DFT results

a parallel bilayer of MoSi2N4 sliding from AbBcBbA BcCaCcB to AbBcBbA CaAbAaC stacking, under a vertical pressure of 8 GPa, sites lettered from the bottom, anions in capitals | r2SCAN+rVV10 (remark: not checked against measurements) | energy of a shear domain wall (Frenkel-Kontorova model): 2.832 eV/nm | energy of a tensile domain wall (Frenkel-Kontorova model): 4.749 eV/nm | width of a tensile domain wall (Frenkel-Kontorova model): 6.91 nm
a bilayer of SnSSe (S-Sn-Se from the bottom) on SnSSe (Se-Sn-S from the bottom) sliding from AcB CaB to AcB AbC stacking, sites lettered from the bottom, anions in capitals | rev-vdW-DF2 (remark: not checked against measurements; sensitive to the choice of valence shells) | energy of a shear domain wall (Frenkel-Kontorova model): 0.788 eV/nm | energy of a tensile domain wall (Frenkel-Kontorova model): 1.280 eV/nm | width of a tensile domain wall (Frenkel-Kontorova model): 5.12 nm
WSSe bilayer on the AbA BcB-to-AbA CaC sliding path, upper layer S-W-Se and lower layer Se-W-S (bottom to top), -4% in-plane biaxial strain, sites labeled bottom to top, uppercase for anions and lowercase for cations | DFT-LDA (remark: not checked against measurements) | energy of a shear domain wall (Frenkel-Kontorova model): 1.214 eV/nm | energy of a tensile domain wall (Frenkel-Kontorova model): 1.892 eV/nm | width of a tensile domain wall (Frenkel-Kontorova model): 6.95 nm